compound & symmetry & method & remark & ΔH_mix relative to PdS2 (P-3m1) and PtS2 (P-3m1) [meV per atom] \\
\hline
Pd3PtS8 (palladium platinum sulfide) & P-3m1 & HSE06+D3(BJ) & doubtful: it includes the strain energy of another functional's geometry & 2.803 \\